{"formula": "unsupported 8-cation-layer Hf0.5Zr0.5O2 (011) slab cleaved from the centrosymmetric orthorhombic Pbcn phase", "case": "indices based on a 4.9 × 5.7 × 5.2 Å unit cell, layered Hf/Zr ordering, bare surfaces", "xc": "HSE06 on r2SCAN+rVV10 geometries", "remark": "not checked against measurements; the k-mesh can miss a band edge", "ionisation energy (face with the higher vacuum level) [eV]": 8.13, "ionisation energy (face with the lower vacuum level) [eV]": 7.85, "electron affinity (face with the higher vacuum level) [eV]": 2.60, "electron affinity (face with the lower vacuum level) [eV]": 2.31, "theoretical band gap (counting any surface states) [eV]": 5.54}
{"formula": "a free-standing (100) film of 6 cation layers cut from rutile (P42/mnm) TiO2", "case": "2×2 cell, with 3 NH3 taken up on each face per 54 Å² cell", "xc": "one-shot HSE06 on r2SCAN+rVV10 orbitals and geometries", "remark": "not checked against measurements; sensitive to the arrangement of H; the k-mesh can miss a band edge", "ionisation energy (mean of both faces) [eV]": 5.71}
{"formula": "vacuum-separated HfO2 (011) slab containing 8 cation layers and constructed from the monoclinic structure (space group P21/c)", "case": "surface loading of 3 NH3 for every 37 Å² of each face", "xc": "r2SCAN+rVV10", "remark": "not checked against measurements; sensitive to the arrangement of H; the k-mesh can miss a band edge", "ionisation energy (face with the higher vacuum level) [eV]": 4.29, "ionisation energy (face with the lower vacuum level) [eV]": 4.18, "electron affinity (face with the higher vacuum level) [eV]": 0.82, "electron affinity (face with the lower vacuum level) [eV]": 0.71, "theoretical band gap (counting any surface states) [eV]": 3.47}
{"formula": "vacuum-separated ZrO2 (-111) slab containing 3 cation layers and constructed from the monoclinic structure (space group P21/c)", "case": "each face losing 4 O per 44 Å² and gaining 2 F for every O lost", "xc": "HSE06 on r2SCAN+rVV10 geometries", "remark": "this method missed its lab check; the k-mesh can miss a band edge", "ionisation energy (from the bulk band edge, mean of both faces) [eV]": 10.57}